crystal & symmetry & system & functional & remark & result \\
\hline
Ta(NH₃)Br₃* → Ta(NH₃)Br₂* + Br* on the N-terminated ε-TaN(10-11) surface & - & - & rev-vdW-DF2 & this method puts whole depositions too far uphill & reaction energy (each species adsorbed separately) -0.48 eV \\
MoSi2 & I4/mmm & free-standing 1.13 nm thick (110) film, 5 atomic layers, with 5.6 H atoms/nm² adsorbed in an ordered layer on the top face, 300 K, current along [1-10] & PBEsol on rescaled r2SCAN geometries & not checked against measurements & ballistic conductance per width (Fermi level shifted by -0.2 eV) 6.23 G₀/nm; ballistic conductance per width (Fermi level shifted by -0.1 eV) 5.05 G₀/nm; ballistic conductance per width (Fermi level shifted by +0.1 eV) 6.21 G₀/nm; ballistic conductance per width (Fermi level shifted by +0.2 eV) 6.87 G₀/nm \\
gas-phase dissociative electron attachment e⁻ + tBuF → CH3CF(CH2)CH3⁻ (as loosely held pieces) + H & - & parent molecule: tert-butyl fluoride & r2SCAN-D4//ωB97X-D3(BJ) & not checked against measurements & thermochemical threshold energy at 0 K 2.49 eV \\
organosilicate glass (SiCOH) with two methyl groups to three Si (modelled as Si27C18O45H54) & - & one He atom, at one cell's bottleneck, centred 2.26 Å from the nearest atom of the undisturbed glass, closest contact He to H 2.45 Å & PBE0-D3(BJ) on r2SCAN+rVV10 geometries & not checked against measurements; the glass is a bond-switching model; what the saddle joins is unconfirmed; the barrier is only a lower bound for its path & barrier to permeation (highest point of the easiest path through the glass, relative to the free gas) 0.01 eV; barrier to diffusion (highest point of the easiest path through the glass, relative to the lowest site) 0.05 eV \\
clean W(110) surface & - & pinacolborane adsorbed, 1.13 nm² supercell & transition-state theory on optB88-vdW//r2SCAN+rVV10 & not checked against measurements & Arrhenius activation energy of molecular desorption (250 °C) 1.80 eV; log10 of the rate constant of molecular desorption in s⁻¹ (150 °C) -3.7; log10 of the rate constant of molecular desorption in s⁻¹ (250 °C) 0.4; log10 of the rate constant of molecular desorption in s⁻¹ (350 °C) 3.2; log10 of the rate constant of molecular desorption in s⁻¹ (450 °C) 5.1 \\
AlN(0001) with 3/4 ML NH₂ and 1/4 ML NH₃ on the top-layer Al atoms & - & tricarbonyl(cycloheptatriene)molybdenum adsorbed, 1.00 nm² supercell & ωB97M-V//r2SCAN+rVV10 & not checked against measurements; the polar slab has an unscreened field & molecular adsorption energy (negative if bound) -0.76 eV \\
Cu & Fm-3m & cleavage through a sheet of interstitial He in the (111) plane, 4.52 He per nm² or 1 per 4 primitive cells of the plane, neutral cell, cut between atomic planes 2.06 Å apart & RPBE on rescaled r2SCAN geometries & not checked against measurements; the guests' form in the crystal is probably only metastable & change in the rigid work of separation per He atom (from the pure crystal's) -2.21 eV; peak traction (in rigid separation, estimated at r2SCAN's peak opening) 5.20 GPa; relative change in the peak traction (from the pure crystal's, estimated at r2SCAN's peak opening) -70.0 % \\
methylated amorphous SiO₂ with 2.8 × 10¹⁴ Si-CH₃/cm² and 1.4 × 10¹⁴ OH/cm² (SiOCH model) & - & reaction O-[C4H12NSi]* + RuCp2 → O-Ru(C5H5)* + [C4H12NSi]C5H5 (RuCp2 = bis(cyclopentadienyl)ruthenium) at a full inhibitor layer of bis(dimethylamino)dimethylsilane (bound by SiMe2(NMe2)2 + H* → SiC4H12N* + C2H7N; 0.7 per nm²), 1.45 nm² supercell & r2SCAN+rVV10 & not checked against measurements; one patch of a glass that a learned potential made; the slab may have a lower form & reaction energy (from the separated reactants to the adsorbed products) 2.39 eV; reaction energy (from the separated reactants to the separated products) 3.67 eV \\
rhodium aluminide (RhAl) & Pm-3m & unsupported Ø 1.52 nm nanowire with [110] axial orientation, made, 58-atom Al₂₉Rh₂₉ repeat unit, axial transport at 300 K & RPBE on rescaled r2SCAN geometries & not checked against measurements; its moments gain little, and may vanish with more k-points; the k-mesh may miscount a channel & ballistic conductance 7.72 G₀; ballistic conductance per cross-sectional area 0.320 ×10¹⁵ S/m²; ratio to the bulk's ballistic conductance per area 0.763; ratio to the bulk's conductivity (at the same constant relaxation time) 0.397; share of the ballistic conductance in the majority spin channel 52 % \\
InGaZnO₄ in a low-density amorphous state at 4.75 g/cm³ & - & In atom (neighbours O at 2.05, 2.10 and 2.18 Å; H at 1.70 Å; nearest metal Zn at 2.99 Å; 1.7 Å from the defect) at an O vacancy holding two H (charge 0; as two H on metals; the missing O was bonded to 2 In and 1 Ga; nearest metals Ga at 1.9 Å, In at 2.3 Å, In at 2.3 Å, In at 3.5 Å and Zn at 4.0 Å) & HSE06 on r2SCAN geometries & such values missed their lab check, which had only other elements; a learned potential made the glass & quadrupole coupling C_Q of ¹¹⁵In -499 MHz; field-gradient asymmetry η 0.09 \\
atomic H on the Si-terminated C54-TiSi2(111) surface & - & axes a < b < c, the most weakly bound atom of an adsorbed layer of 10.3 H atoms/nm² (7 per cell), with the others left on the surface, most stable site & rev-vdW-DF2 & the clean surface is partly reconstructed; the layer reconstructs the surface, and other reconstructions may be lower & largest displacement of a host atom (in the cell, from all its H atoms together) 1.25 Å; strain energy of the host lattice (in the cell, from all its H atoms together) 1.39 eV \\
NH₂ on IrAl(110) with mixed Al/Ir termination & - & surface cell area 1.02 nm² & rev-vdW-DF2 & not checked against measurements & mean formation energy per adsorbate (1.0 per nm², against NH3(g) and H2(g)) -0.53 eV; mean formation energy per adsorbate (3.9 per nm², against NH3(g) and H2(g)) -0.52 eV; mean formation energy per adsorbate (5.9 per nm², against NH3(g) and H2(g)) -0.48 eV; mean formation energy per adsorbate (7.8 per nm², against NH3(g) and H2(g)) -0.47 eV; mean formation energy per adsorbate (8.8 per nm², against NH3(g) and H2(g)) -0.33 eV \\